Calculated properties

1. Hf2Sn2S5Se3 (space group P3m1), neutral Hf interstitial, 48-atom cell, from the pure elements: GGA-PBEsol (remark: doubtful: it includes the strain energy of another functional's geometry) formation enthalpy -1.28 eV